Simulation summary

Formula	Case	Functional	Remark	Result
reaction Si2H6* → 2 SiH3* on Ir(111) precovered with 2.5 Me-amd per nm²	1.61 nm² cell, Me-amd: N,N'-dimethylacetamidinate	r2SCAN+rVV10//rev-vdW-DF2	the same calculation in rev-vdW-DF2 missed its lab check on clean surfaces' barriers; it may split as it lands; the path may rise further; only an estimate, as no saddle converged	forward barrier Ea,fwd, referenced to the adsorbed reactant 0.46 eV
decomposition of the PH adsorbate to H and P adatoms on aluminum-terminated NiAl(100)	-	RPBE//rev-vdW-DF2	-	forward barrier Ea,fwd, referenced to the adsorbed reactant 0.75 eV
reaction Ru(EtCp)(dmpd)* → Ru(EtCp)* + dmpd* on Ru(10-15) precovered with 5.9 CO per nm²	1.69 nm² cell, dmpd: 2,4-dimethylpentadienyl	r2SCAN+rVV10//rev-vdW-DF2	the same calculation in rev-vdW-DF2 missed its lab check on clean surfaces' barriers; the barrier may be too high, as the path starts above the reactants' lowest state; only an estimate, as no saddle converged	forward barrier Ea,fwd, referenced to the adsorbed reactant 0.50 eV
reaction HCOOH* → HCO* + OH* on Rh(211) precovered with 1.7 hfac per nm²	1.78 nm² cell, hfac: hexafluoroacetylacetonate	RPBE//rev-vdW-DF2	the layer has a lower arrangement that the search missed; the search may have missed a lower arrangement of the layer	forward barrier Ea,fwd, referenced to the adsorbed reactant 0.99 eV; reverse barrier height, Eb,rev, from products at infinite separation on the surface 1.48 eV
SiH4(ads) → SiH3(ads) + H(ads) on CoSi2(111) (Si termination, Cl precoverage 9.9 nm⁻²)	slab area 1.12 × 10⁻¹⁴ cm² per cell	RPBE//rev-vdW-DF2	the surface itself rearranges; the layer has a lower arrangement that the search missed; the layer rearranges into a higher form than its reference, and a lower one may exist; may include a further rebuilding of the surface	forward barrier Ea,fwd, referenced to the adsorbed reactant 2.04 eV
the reaction MoO2(acac)2* → MoO2(CH3C(O)CHC(CH2)O)(acac)* + H* on Mo(321) precovered with 5.4 Si per nm²	1.67 nm² cell, acac: acetylacetonate	RPBE//rev-vdW-DF2	-	forward barrier Ea,fwd, referenced to the adsorbed reactant 1.02 eV; apparent activation energy relative to the gas-phase reactant -0.22 eV
SiH3Cl* → SiH2Cl* + H* on F-precovered, Si-terminated tetragonal MoSi2(112) (16.9 F/nm²)	slab area 1.24 × 10⁻¹⁴ cm² per cell	rev-vdW-DF2	this method missed its lab check on clean surfaces' barriers; the surface itself rearranges; the layer has a lower arrangement that the search missed; the layer rearranges into a higher form than its reference, and a lower one may exist; may include a further rebuilding of the surface	forward barrier Ea,fwd, referenced to the adsorbed reactant 1.84 eV
loss of CO from adsorbed RuCl2(CO)3, giving RuCl2(CO)2* and CO*, on Al-terminated RuAl(100) already carrying 1.9 CH3CH(CH2)CH3 per nm²	slab area 1.07 × 10⁻¹⁴ cm² per cell	optB88-vdW//rev-vdW-DF2	the same calculation in rev-vdW-DF2 missed its lab check on clean surfaces' barriers; it may split as it lands	forward barrier Ea,fwd, referenced to the adsorbed reactant 0.92 eV